First-principles data

* Y₂O₃ (amorphous), reaction Y-O + NH3 → Y-NH2 + H-O of one molecule with one Y-O bond, at one 2.16 Å bond picked as typical, with the attacked Y bonded to 6 O, and the leaving O to 4 Y at angles of 87°, 100° and 105° to the bond, with the molecule beside it, before it reacts: r2SCAN+rVV10 (remark: a learned potential made the glass; other bonds change too) distance between the attacked Y and the leaving O 2.45 Å, Y(attacked)–N(molecule) distance 2.50 Å, distance between the N of the molecule and the transferred H 1.07 Å, d(O_leaving–H_transferred) 1.54 Å
* amorphous SiO2 with 4.1 OH per nm², band of the Hf-N stretch of N bonded to two C and Hf (mixed with the N-C stretch of CH2 bonded to C and N; the 2nd highest in wavenumber of 3 such; one mode per cell) at the reacting site after the step O-H* + Hf(NEtMe)4 → O-Hf(NEtMe)3* + HNEtMe, 1.5 nm² cell: r2SCAN+rVV10 (remark: not checked against measurements; one small patch, and a learned potential made the glass; the product may have lower forms) IR intensity per cell with the field normal to the surface 0.8 km/mol
* hydroxylated monoclinic ZrO₂(001) surface (7.5 bridging OH/nm²), surface Zr atom (bonded to 6 O, and to O of the adsorbate; 1.1 Å below the adsorbate-free surface's top heavy atom) beside the adsorbed product of the step O-HfCl3* + H2O → O-HfCl2(OH)* + HCl (earlier: HfCl4 binds at O-H and loses Cl as HCl), coverage 0.93 per nm²: PBEsol ΔSCF on r2SCAN+rVV10 geometries (remark: its lab check passed, but had no case like this; its calibration, in a metal, may not carry over; the product may have lower forms; less sure for a transition metal in a compound) Zr 3d5/2 core-level binding energy (CLBE, from the surface's pre-adsorption vacuum level, aligned to one measured peak) 186.46 eV
* the reaction Ru(EtCp)(dmpd)* → Ru(cyclo[C(CHCH3)CHCHCHCH])(dmpd)* + H* on Ru(0001), dmpd: 2,4-dimethylpentadienyl: harmonic transition-state theory on rev-vdW-DF2 (remark: this method missed its lab check on barriers; an adsorbate's ring lies on the surface, and has nearly left its metal) log₁₀(k_−1/s⁻¹), reverse step, per site with θ = 1 for each reacting adsorbate, T = 300 °C -13.9
* Fe (#229), in shear on (110) along [001], other stresses relaxed: RPBE (remark: functionals differ widely for this metal) true shear stress at a shear strain of 21% 14.6 GPa
* pristine (101̄0) face of AlN, ordered monolayer of the phosphonic acid C12H27O3P (R-PO(OH)2 → RPO3H* + H*, R = dodecyl, H* on a surface anion), 3.24 molecules per nm², 1 per cell: r2SCAN+rVV10 on rev-vdW-DF2 geometries (remark: this kind of calculation missed its lab check; such changes were mostly too negative; protons moved, so the layer isn't quite the equation's product) work function change upon coating (vacuum level shift, no band bending) 0.74 eV
* GaN, Al atom occupying a Ga lattice site next to a N self-interstitial (Al_Ga–Nᵢ), charge +1, Cs symmetry, local vibrational mode: the highest of 6, mainly a stretch of N-N: r²SCAN proportion of the vibrational mode's kinetic energy localised on the nitrogen of the defect 0.51, squared amplitude of the normalized mass-weighted eigenvector on one N atom at a distance of 1.27 Å from the defect N 0.49, polar angle θ of the displacement relative to c (defect N) 53 °
* hydroxyl-covered α-Al₂O₃(11̄02) bearing 4.1 bridging and 4.1 terminal OH per nm², surface O atom (bonded to 3 Al, and to Hf of the adsorbate; 1.3 Å below the adsorbate-free surface's top heavy atom) beside intact adsorbed HfCl4, coverage 0.82 per nm²: HSE06 ΔSCF on r2SCAN+rVV10 geometries (remark: its lab check passed, but had no case like this; a bond of the surface opens) O 1s core-level binding energy (CLBE, from the surface's pre-adsorption vacuum level, aligned to one measured peak) 535.22 eV, ΔBE(O 1s) vs. the substrate peak -0.53 eV
* Si substituting for Ru at the coincidence interface of RuAl(110) with Ta-terminated WC-type TaN(0001), substituting on the most compressed Ru site, one solute atom per 1.51 nm², matched at 6:10 surface cells, rotated by 24.7°, TaN strained by 1.6% and -0.5%: r²SCAN (remark: not checked against measurements; an idealized interface, with no sites tried inside the TaN; a lower, rearranged form isn't counted) ΔE_seg from a substitutional site in bulk RuAl (negative = attractive) 0.60 eV
* amorphous InGaZnO4 of low density (4.75 g/cm³), O atom (bonded to 3 In and 1 Ga; 3.66 Å from the defect) at two interstitial H from a split H2 (charge 0; as one H on metal and a hydroxyl; the metals nearest to either H are Zn at 1.9 Å, In at 1.9 Å, Ga at 2.4 Å, In at 2.5 Å and Zn at 3.2 Å): HSE06 on r2SCAN geometries (remark: such values missed their lab check; a learned potential made the glass) ¹⁷O C_Q -2.77 MHz
* cleavage of the Ge–Ge bond in the Ge cluster model GeH₂(GeH₃)-GeH₃ by aqueous HF₂⁻, 2 further explicit waters, etchant at 1 mol/L, direct path with no adduct: LC-ωPBE-D3(BJ)/SMD//B3LYP-D4 (remark: this method missed its lab check; a lower path may exist; ωB97M-V's barriers for Ge and SiGe are far above those from measured etch rates) Gibbs free energy barrier at 25 °C (largest rise from the reactants or any preceding minimum) 163.4 kJ/mol, log10 of the per-bond transition state theory rate in s⁻¹ at 25 °C in 1 M etchant -15.8
* acetic acid adsorbed on fluorinated wurtzite ZnO(0001), with 5.6 bridging F per nm², coverage 0.92 per nm², intact: r2SCAN+rVV10 (remark: the slab has an unscreened polarization field; at best metastable, as a reacted form is lower in r2SCAN+rVV10) shortest adsorbate–surface O–Zn distance 2.27 Å, shortest O-H···F hydrogen bond length, from adsorbate H to acceptor F 1.49 Å, largest C-O bond length change upon adsorption -0.063 Å, largest O-H bond length change upon adsorption 0.055 Å, largest-magnitude change in C-C bond length on adsorption (signed) -0.012 Å